DFT results

Q: What does transition-state theory with Eckart tunneling on r2SCAN-D4//ωB97X-D3(BJ) give for the gas-phase reaction HfCpCl3 + SiCl(OSiH3)3 → HfCl4 + Si(OSiH3)3(cyclo[CHCHCHCHCH]) (second reactant: a molecular model of a chloride; surface modeled: silica) (remark: not checked against measurements)?
A: The log10 rate constant (cm3 molecule-1 s-1, 100 °C, high-P limit) is -47.3, the log10 rate constant (cm3 molecule-1 s-1, 200 °C, high-P limit) is -41.2, the log10 rate constant (cm3 molecule-1 s-1, 300 °C, high-P limit) is -37.1 and the log10 rate constant (cm3 molecule-1 s-1, 400 °C, high-P limit) is -34.2.

Task: estimate the transition-state theory with Eckart tunneling on CCSD(T)//ωB97X-D3(BJ) result for the gas-phase reaction RhCl(CO)2 + N2H4 → Rh(NH2NH)(CO)2 + HCl (remark: the same calculation in ωB97M-V missed its lab check on rates; overstated, as the saddle lies below the reactants; the pair may be trapped as a complex; its basis overbinds saddles with such heavy atoms, so the barrier is probably too low).
Answer: log10 rate constant (cm3 molecule-1 s-1, 100 °C, high-P limit) -9.4, log10 rate constant (cm3 molecule-1 s-1, 200 °C, high-P limit) -10.0, log10 rate constant (cm3 molecule-1 s-1, 300 °C, high-P limit) -10.9 and log10 rate constant (cm3 molecule-1 s-1, 400 °C, high-P limit) -11.6

Task: estimate the transition-state theory with Eckart tunneling on ωB97M-V//ωB97X-D3(BJ) result for the gas-phase reaction HfCpCl3 + SiF(OSiH3)3 → HfCpCl2F + SiCl(OSiH3)3 (second reactant: a molecular model of a fluoride; surface modeled: silica) (remark: not checked against measurements; another of the model's groups binds in the highest saddle, which may lie too low).
Answer: log10 rate constant (cm3 molecule-1 s-1, 100 °C, high-P limit) -25.5, log10 rate constant (cm3 molecule-1 s-1, 200 °C, high-P limit) -23.9, log10 rate constant (cm3 molecule-1 s-1, 300 °C, high-P limit) -22.9 and log10 rate constant (cm3 molecule-1 s-1, 400 °C, high-P limit) -22.1

Task: estimate the transition-state theory with Eckart tunneling on r2SCAN-D4//ωB97X-D3(BJ) result for the insertion SiH2Cl2(g) + SiF2(g) → SiHCl2SiHF2(g) (remark: the same calculation in ωB97M-V missed its lab check on rates; may be far slower at low pressure).
Answer: log10 rate constant (cm3 molecule-1 s-1, 100 °C, high-P limit) -25.7, log10 rate constant (cm3 molecule-1 s-1, 200 °C, high-P limit) -23.3, log10 rate constant (cm3 molecule-1 s-1, 300 °C, high-P limit) -21.7 and log10 rate constant (cm3 molecule-1 s-1, 400 °C, high-P limit) -20.5

Q: What does transition-state theory with Eckart tunneling on ωB97M-V//ωB97X-D3(BJ) give for the formation of HfI3 and SiH3I from HfI4 and SiH3 via gas-phase abstraction (remark: not checked against measurements; a lower saddle may exist; strong spin-orbit coupling is left out)?
A: The log10 rate constant (cm3 molecule-1 s-1, 100 °C, high-P limit) is -19.2, the log10 rate constant (cm3 molecule-1 s-1, 200 °C, high-P limit) is -18.1, the log10 rate constant (cm3 molecule-1 s-1, 300 °C, high-P limit) is -17.3 and the log10 rate constant (cm3 molecule-1 s-1, 400 °C, high-P limit) is -16.8.

Q: What does transition-state theory with Eckart tunneling on PW6B95-D3(BJ)//ωB97X-D3(BJ) give for the gas-phase oxidative addition Rh(C2H4)2(acac) + H2 → RhH2(C2H4)2(acac) (acac: acetylacetonate) (remark: the same calculation in ωB97M-V missed its lab check on rates; may be far slower at low pressure)?
A: The log10 rate constant (cm3 molecule-1 s-1, 100 °C, high-P limit) is -23.7, the log10 rate constant (cm3 molecule-1 s-1, 200 °C, high-P limit) is -21.1, the log10 rate constant (cm3 molecule-1 s-1, 300 °C, high-P limit) is -19.4 and the log10 rate constant (cm3 molecule-1 s-1, 400 °C, high-P limit) is -18.2.

Task: estimate the transition-state theory with Eckart tunneling on PW6B95-D3(BJ)//ωB97X-D3(BJ) result for the gas-phase reaction MoH2Cp2 + cyclo[OSiH2OSiH2] → MoH(OSiH2OSiH3)Cp2 (second reactant: a molecular model of a siloxane ring of two Si; surface modeled: silica) (remark: not checked against measurements).
Answer: log10 rate constant (cm3 molecule-1 s-1, 100 °C, high-P limit) -33.5, log10 rate constant (cm3 molecule-1 s-1, 200 °C, high-P limit) -29.4, log10 rate constant (cm3 molecule-1 s-1, 300 °C, high-P limit) -26.7 and log10 rate constant (cm3 molecule-1 s-1, 400 °C, high-P limit) -24.8

Q: What does transition-state theory with Eckart tunneling on PBE0-D3(BJ)//ωB97X-D3(BJ) give for the gas-phase ligand exchange SiF4 + AlH3 → SiHF3 + AlH2F (remark: not checked against measurements; overstated, as the saddle lies below the reactants)?
A: The log10 rate constant (cm3 molecule-1 s-1, 100 °C, high-P limit) is -11.9, the log10 rate constant (cm3 molecule-1 s-1, 200 °C, high-P limit) is -12.1, the log10 rate constant (cm3 molecule-1 s-1, 300 °C, high-P limit) is -12.2 and the log10 rate constant (cm3 molecule-1 s-1, 400 °C, high-P limit) is -12.2.

Task: estimate the transition-state theory with Eckart tunneling on ωB97M-V//ωB97X-D3(BJ) result for the gas-phase silylation SiCl(CH3)3 + Si2H6 → CH3Si(CH3)2SiH3 + SiH3Cl (remark: not checked against measurements).
Answer: log10 rate constant (cm3 molecule-1 s-1, 100 °C, high-P limit) -51.9, log10 rate constant (cm3 molecule-1 s-1, 200 °C, high-P limit) -44.1, log10 rate constant (cm3 molecule-1 s-1, 300 °C, high-P limit) -38.9 and log10 rate constant (cm3 molecule-1 s-1, 400 °C, high-P limit) -35.3

Q: What does transition-state theory with Eckart tunneling on ωB97M-V//ωB97X-D3(BJ) give for the gas-phase reaction HfI4 + CH3OH → Hf(CH3O)I3 + HI (remark: this method missed its lab check on rates)?
A: The log10 rate constant (cm3 molecule-1 s-1, 100 °C, high-P limit) is -14.2, the log10 rate constant (cm3 molecule-1 s-1, 200 °C, high-P limit) is -14.1, the log10 rate constant (cm3 molecule-1 s-1, 300 °C, high-P limit) is -14.0 and the log10 rate constant (cm3 molecule-1 s-1, 400 °C, high-P limit) is -13.9.

Q: What does transition-state theory with Eckart tunneling on ωB97M-V//ωB97X-D3(BJ) give for the gas-phase reaction SiCl3(CH2CH2CH3) + Si(NH2)(OSiH3)3 → Si(OSiH3)3(NHSiCl2(CH2CH2CH3)) + HCl (second reactant: a molecular model of an amino group on oxide; surface modeled: silicon oxynitride) (remark: not checked against measurements)?
A: The log10 rate constant (cm3 molecule-1 s-1, 100 °C, high-P limit) is -24.8, the log10 rate constant (cm3 molecule-1 s-1, 200 °C, high-P limit) is -23.5, the log10 rate constant (cm3 molecule-1 s-1, 300 °C, high-P limit) is -22.6 and the log10 rate constant (cm3 molecule-1 s-1, 400 °C, high-P limit) is -21.9.

Q: What does transition-state theory with Eckart tunneling on PBE0-D3(BJ)//ωB97X-D3(BJ) give for the gas-phase silylation reaction Zn(CH3)2 + Si2H6 → Zn(SiH3)(CH3) + SiH3CH3 (remark: not checked against measurements)?
A: The log10 rate constant (cm3 molecule-1 s-1, 100 °C, high-P limit) is -33.9, the log10 rate constant (cm3 molecule-1 s-1, 200 °C, high-P limit) is -29.6, the log10 rate constant (cm3 molecule-1 s-1, 300 °C, high-P limit) is -26.9 and the log10 rate constant (cm3 molecule-1 s-1, 400 °C, high-P limit) is -24.9.

Q: What does transition-state theory with Eckart tunneling on r2SCAN-D4//ωB97X-D3(BJ) give for the gas-phase ligand exchange Mo(CH2CHCH2)Cp(CO)2 + AlH3 → MoH(CH2CHCH2)(CO)2 + AlH2Cp (remark: not checked against measurements; in ωB97M-V at 300 °C it's limited by the products' separation, so only an upper bound)?
A: The log10 rate constant (cm3 molecule-1 s-1, 100 °C, high-P limit) is -32.9, the log10 rate constant (cm3 molecule-1 s-1, 200 °C, high-P limit) is -27.2, the log10 rate constant (cm3 molecule-1 s-1, 300 °C, high-P limit) is -23.5 and the log10 rate constant (cm3 molecule-1 s-1, 400 °C, high-P limit) is -20.9.

Task: estimate the transition-state theory with Eckart tunneling on r2SCAN-D4//ωB97X-D3(BJ) result for the gas-phase oxidative addition Ru(CO)3 + CH3OH → RuH(CH3O)(CO)3 (remark: the same calculation in ωB97M-V missed its lab check on rates; overstated, as the saddle lies below the reactants; may be far slower at low pressure).
Answer: log10 rate constant (cm3 molecule-1 s-1, 100 °C, high-P limit) -10.5, log10 rate constant (cm3 molecule-1 s-1, 200 °C, high-P limit) -11.3, log10 rate constant (cm3 molecule-1 s-1, 300 °C, high-P limit) -11.8 and log10 rate constant (cm3 molecule-1 s-1, 400 °C, high-P limit) -12.1

Task: estimate the transition-state theory with Eckart tunneling on r2SCAN-D4//ωB97X-D3(BJ) result for the gas-phase reaction NH3 + Si(OCH3)(OSiH3)3 → CH3OH + Si(NH2)(OSiH3)3 (second reactant: a molecular model of a methoxy group; surface modeled: silica) (remark: not checked against measurements).
Answer: log10 rate constant (cm3 molecule-1 s-1, 100 °C, high-P limit) -33.4, log10 rate constant (cm3 molecule-1 s-1, 200 °C, high-P limit) -29.5, log10 rate constant (cm3 molecule-1 s-1, 300 °C, high-P limit) -26.9 and log10 rate constant (cm3 molecule-1 s-1, 400 °C, high-P limit) -25.1

Task: estimate the transition-state theory with Eckart tunneling on ωB97M-V//ωB97X-D3(BJ) result for the gas-phase reaction HfCpCl3 + HOSiH2OSiH2OH → Hf(OSiH2OSiH2OH)Cl3 + CpH (second reactant: a molecular model of a pair of neighbouring silanols; surface modeled: silica) (remark: not checked against measurements; a proton relay through the neighboring OH wasn't searched, and can be far lower; another of the model's groups binds in the highest saddle, which may lie too low).
Answer: log10 rate constant (cm3 molecule-1 s-1, 100 °C, high-P limit) -19.3, log10 rate constant (cm3 molecule-1 s-1, 200 °C, high-P limit) -19.0, log10 rate constant (cm3 molecule-1 s-1, 300 °C, high-P limit) -18.7 and log10 rate constant (cm3 molecule-1 s-1, 400 °C, high-P limit) -18.4

Task: estimate the transition-state theory with Eckart tunneling on r2SCAN-D4//ωB97X-D3(BJ) result for the gas-phase silylation Ti(N(CH3)2)2Cl2 + SiH4 → Ti(N(CH3)2)(SiH3)Cl2 + HN(CH3)2 (remark: not checked against measurements).
Answer: log10 rate constant (cm3 molecule-1 s-1, 100 °C, high-P limit) -32.1, log10 rate constant (cm3 molecule-1 s-1, 200 °C, high-P limit) -28.2, log10 rate constant (cm3 molecule-1 s-1, 300 °C, high-P limit) -25.6 and log10 rate constant (cm3 molecule-1 s-1, 400 °C, high-P limit) -23.7

Q: What does transition-state theory with Eckart tunneling on r2SCAN-D4//ωB97X-D3(BJ) give for the gas-phase silylation reaction Al(C2H5)3 + SiH4 → Al(C2H5)2(SiH3) + C2H6 (remark: not checked against measurements)?
A: The log10 rate constant (cm3 molecule-1 s-1, 100 °C, high-P limit) is -25.4, the log10 rate constant (cm3 molecule-1 s-1, 200 °C, high-P limit) is -22.8, the log10 rate constant (cm3 molecule-1 s-1, 300 °C, high-P limit) is -21.1 and the log10 rate constant (cm3 molecule-1 s-1, 400 °C, high-P limit) is -19.8.

Task: estimate the transition-state theory with Eckart tunneling on ωB97M-V//ωB97X-D3(BJ) result for the gas-phase oxidative addition Ir(MeCp) + CH4 → IrH(MeCp)(CH3) (remark: this method missed its lab check on rates; a lower saddle may exist; one step's saddle wasn't found in DFT; needs a change of spin, so may be far slower; overstated, as the saddle lies below the reactants; may be far slower at low pressure; strong spin-orbit coupling is left out).
Answer: log₁₀ k∞ at 100 °C (singlet PES, k∞ in cm³ molec⁻¹ s⁻¹) -9.3, log₁₀ k∞ at 200 °C (singlet PES, k∞ in cm³ molec⁻¹ s⁻¹) -9.3, log₁₀ k∞ at 300 °C (singlet PES, k∞ in cm³ molec⁻¹ s⁻¹) -9.6 and log₁₀ k∞ at 400 °C (singlet PES, k∞ in cm³ molec⁻¹ s⁻¹) -10.0

Q: What does transition-state theory with Eckart tunneling on PW6B95-D3(BJ)//ωB97X-D3(BJ) (ωB97X-V for some structures) give for the gas-phase ligand exchange WF6 + BH3 → WHF5 + BH2F (remark: not checked against measurements)?
A: The log10 rate constant (cm3 molecule-1 s-1, 100 °C, high-P limit) is -16.5, the log10 rate constant (cm3 molecule-1 s-1, 200 °C, high-P limit) is -15.6, the log10 rate constant (cm3 molecule-1 s-1, 300 °C, high-P limit) is -15.0 and the log10 rate constant (cm3 molecule-1 s-1, 400 °C, high-P limit) is -14.6.

Q: What does transition-state theory with Eckart tunneling on r2SCAN-D4//ωB97X-D3(BJ) give for the SiCl3 + HCl abstraction channel of the gas-phase Cl + SiHCl3 reaction (remark: overstated, as the saddle lies below the reactants)?
A: The log10 rate constant (cm3 molecule-1 s-1, 100 °C, high-P limit) is -10.7, the log10 rate constant (cm3 molecule-1 s-1, 200 °C, high-P limit) is -10.8, the log10 rate constant (cm3 molecule-1 s-1, 300 °C, high-P limit) is -10.8 and the log10 rate constant (cm3 molecule-1 s-1, 400 °C, high-P limit) is -10.9.

Q: What does transition-state theory with Eckart tunneling on PBE0-D3(BJ)//ωB97X-D3(BJ) give for the gas-phase reaction HfCpCl3 + Si(OH)2(OSiH3)2 → Hf(OSi(OH)(OSiH3)2)CpCl2 + HCl (second reactant: a molecular model of a geminal silanol; surface modeled: silica) (remark: not checked against measurements; overstated, as the saddle lies below the reactants)?
A: The log10 rate constant (cm3 molecule-1 s-1, 100 °C, high-P limit) is -17.2, the log10 rate constant (cm3 molecule-1 s-1, 200 °C, high-P limit) is -17.3, the log10 rate constant (cm3 molecule-1 s-1, 300 °C, high-P limit) is -17.4 and the log10 rate constant (cm3 molecule-1 s-1, 400 °C, high-P limit) is -17.4.

Q: What does transition-state theory with Eckart tunneling on ωB97M-V//ωB97X-D3(BJ) give for the formation of Mo(SiH3O)(OH)I2 from MoO2I2 and SiH4 via gas-phase addition (remark: not checked against measurements; needs a change of spin, so may be far slower; may be far slower at low pressure; a path in another spin may be far faster)?
A: The log₁₀ k∞ at 100 °C (singlet PES, k∞ in cm³ molec⁻¹ s⁻¹) is -39.2, the log₁₀ k∞ at 200 °C (singlet PES, k∞ in cm³ molec⁻¹ s⁻¹) is -34.0, the log₁₀ k∞ at 300 °C (singlet PES, k∞ in cm³ molec⁻¹ s⁻¹) is -30.4 and the log₁₀ k∞ at 400 °C (singlet PES, k∞ in cm³ molec⁻¹ s⁻¹) is -27.9.

Q: What does transition-state theory with Eckart tunneling on PBE0-D3(BJ)//ωB97X-D3(BJ) give for the gas-phase silylation Rh(EtCp)(chd) + SiH4 → Rh(SiH3)(chd) + EtCpH (EtCpH: 1-ethylcyclopentadiene, chd: 1,3-cyclohexadiene) (remark: not checked against measurements; part of the path wasn't followed, so the barrier may be higher)?
A: The log10 rate constant (cm3 molecule-1 s-1, 100 °C, high-P limit) is -32.6, the log10 rate constant (cm3 molecule-1 s-1, 200 °C, high-P limit) is -27.0, the log10 rate constant (cm3 molecule-1 s-1, 300 °C, high-P limit) is -24.0 and the log10 rate constant (cm3 molecule-1 s-1, 400 °C, high-P limit) is -22.3.